Formula & Space group & System & Theory & Remark & Result & experimental value \\
\hline
HfNi4Ga3 & P4/mmm & - & PBEsol & - & density of states within about 0.4 eV of the Fermi level 0.531 states/eV per atom & - \\
Al3GaP4S12Se4 & P1 & - & PET-MAD-S 1.6+D3(BJ) (machine-learned potential) & - & bulk modulus 28 GPa & - \\
W3MoC4 & - & (100) film, about 7 Å thick ({11-20} on the underlying hexagonal axes), with Cr for the outermost Mo & HSE06 & - & density of states within about 0.2 eV of the Fermi level 0.214 states/eV per atom & - \\
Na2NiH4 & I4/mmm & zinc incorporated on the nickel sublattice (ZnNi), 1 in every 9 substituted & r2SCAN & - & substitution energy 0.74 eV & - \\
CoNiSi & Pnma & Cr substituting for Si, 1 in 8 & vdW-DF3-opt1 & doubtful: the average over energy may be far from the value at the Fermi level itself, and can even change the other way & density of states within about 0.4 eV of the Fermi level 0.830 states/eV per atom & - \\
WMo3P6As2 & Cm & - & HSE06 & - & density of states within about 0.4 eV of the Fermi level 0.129 states/eV per atom & - \\
ZrNbSb & Pnma & - & HSE06 & doubtful: it includes the strain energy of another functional's geometry & energy of formation -0.69 eV per atom & - \\
NH4At & P-43m & (110) surface, 12.3 Å thick film & r²SCAN+D3(BJ) & - & electron affinity 2.21 eV & - \\
Ca2AlBiO6 & P21/c & (010) surface, 11.1 Å film & r²SCAN+D3(BJ)-ATM & - & electron affinity 5.22 eV & - \\
BaAlGe & P-6m2 & neutral Ba vacancy, 24-atom cell & r2SCAN & - & density of states within about 0.4 eV of the Fermi level 0.425 states/eV per atom & - \\
Ti3V & Cmcm & (110) surface, 10.8 Å thick film & WC & doubtful: it includes the strain energy of another functional's geometry & surface energy 2.15 J/m² & - \\
MgCdS2 & P-4m2 & (100) surface, 6.1 Å film & r2SCAN & - & surface energy 0.59 J/m² & - \\
Ca2FeN2 & C2/m & (001) surface, 22.5 Å thick film & HSE06 & not the ground state & net moment 0.50 μB per atom & - \\
Ti4TaC4 & I4/m & neutral tantalum vacancy defect (VTa), 36-atom supercell, elemental reference states & MACE-MPA-0 (machine-learned potential) & - & defect formation energy 4.27 eV & - \\
YSc2ZrSb2 & I4mm & (100) surface, 6.2 Å thick film & r²SCAN+SOC & - & density of states within about 0.2 eV of the Fermi level 0.999 states/eV per atom & - \\
stannite-type Cu2ZnGeSe4 & - & - & HSE06 & - & calculated band gap 0.82 eV & Cu2ZnGeSe4 (phase not stated): band gap = 1.63 eV (direct) \\
NaPbIrH6 & F-43m & - & optB88-vdW & doubtful & hole mass (harmonic mean over directions) 2.181 m_e & - \\
RaGa2Br6 & R3 & nanosheet, 2 layers thick & r²SCAN+D3(BJ)+SOC & doubtful & ionization potential 6.99 eV & - \\
Ag2TeS & Cmc21 & (100) surface, 4.4 Å film & SG4 & - & ionization potential 4.80 eV & - \\
Ni6In2SnSb & P-6m2 & platinum incorporated on the nickel sublattice (PtNi) (next to 2 In, 6 Ni and 3 Sb), 1 in every 24 substituted & r2SCAN & - & substitution energy 0.37 eV & - \\
TaV5Ni2 & P-4m2 & - & PBEsol & - & volume 12.9 Å³ per atom & - \\
Pt5SnP & P4/mmm & neutral tin vacancy defect (VSn), 28-atom supercell, elemental reference states & PBEsol & - & defect formation energy 1.52 eV & - \\
In2MnMoO6 & R3 & - & rSCAN & - & density of states within about 0.4 eV of the Fermi level 0.286 states/eV per atom; spin polarisation near the Fermi level 99.70 %; largest spin moment on one atom 4.392 μB & - \\
Ag3PSe4 & Pmn21 & silicon incorporated on the selenium sublattice (SiSe) (site 1 of 3), 12.5% Si doping & PBEsol & - & calculated gap between filled and empty levels 0.000 eV & - \\
Mg3Ir2ZnSi2 & P3m1 & manganese incorporated on the magnesium sublattice (MnMg) (next to 4 Ir, 4 Mg and 3 Si), 1 in every 12 substituted & r2SCAN & - & density of states within about 0.4 eV of the Fermi level 0.247 states/eV per atom; spin polarisation near the Fermi level 9.50 %; net spin moment of the cell 4.389 μB; largest spin moment on one atom 4.207 μB & - \\
NiTeO4 & P21/c & sulfur incorporated on the oxygen sublattice (SO) (next to 2 Ni and 1 Te), 1 in every 24 substituted & r2SCAN & - & lattice constant a 5.577 Å; lattice constant b 4.725 Å; lattice constant c 5.594 Å; mean distance from the doped site to its 3 nearest neighbours 2.205 Å; change in volume per atom 3.113 % & - \\
InGa3Se2S2 & P-3m1 & - & r²SCAN+D3(BJ) & - & lattice constant a 3.725 Å; lattice constant c 32.16 Å & - \\
ordered Ga0.5Al0.5P & P21/m & (001) surface, 6.4 Å thick film & r2SCAN & - & electron affinity 3.11 eV & - \\
MoSi3C4 & Pmm2 & gallium incorporated on the silicon sublattice (GaSi) (site 2 of 2), 8.33% Ga doping & LDA & - & density of states within about 0.4 eV of the Fermi level 0.335 states/eV per atom & - \\
MgZnSSe & P63mc & (10-10) surface, 3.5 Å thick film & AM05 & - & ionization potential 5.97 eV & - \\
K2NaSbO4 & I-4 & neutral antimony vacancy defect (VSb), 32-atom supercell & WC & - & calculated widest gap near the Fermi level 0.735 eV; calculated gap between filled and empty levels 0.516 eV & - \\
Pd2AuSn & P4/mmm & neutral tin vacancy defect (VSn), 32-atom supercell, elemental reference states & r2SCAN & - & defect formation energy 0.89 eV & - \\